| compound | space group | system | method | result |
|---|---|---|---|---|
| tetragonal scheelite BiVO₄ | - | - | hybrid DFT (HSE06) | calculated VBM–CBM gap 3.29 eV |
| Cd₂Sn₂SSe₂Te | Pmm2, #25 | - | MS-B86bl | N(E) within ~0.2 eV of E_F 0.196 states/eV per atom |
| BaCaOTe | P63mc | - | BEEF-vdW | bulk modulus K 34 GPa |
| BaZnOTe | P63mc | - | PET-OMAD-S (machine-learned potential) | arithmetic mean of the Voigt and Reuss shear moduli 23.08 GPa; Young's modulus E in the Hill approximation 59.17 GPa; second-order elastic constant C11 83.67 GPa; second-order elastic constant C12 39.21 GPa; second-order elastic constant C13 25.68 GPa; second-order elastic constant C33 65.02 GPa |
| Co4Al3Ge | P4/mmm | -3% biaxial strain in the (001) plane, other dimensions held | optB86b-vdW | total magnetic moment per atom 0.13 Bohr magnetons per atom |
| Ta2V2C3 | R3m | - | PBEsol+DMFT | maximum long-time d-shell magnetic moment in the paramagnetic phase 0.153 μB; maximum short-time (τ = 0) d-shell moment 1.760 μB; quasiparticle mass enhancement 1/Z 1.148 |
| CdGaSbTe | R3m, #160 | - | DFT (LDA) | arithmetic mean of the Voigt and Reuss shear moduli 22.84 GPa; Young's modulus E in the Hill approximation 59.41 GPa; second-order elastic constant C11 81.98 GPa; second-order elastic constant C12 32.54 GPa; second-order elastic constant C13 30.28 GPa; second-order elastic constant C33 97.59 GPa |
| HgGa4Bi4Te | R3m | on the lattice of HgGa4Sb4Te | vdW-DF-cx | N(E) within ~0.2 eV of E_F 0.069 states/eV per atom |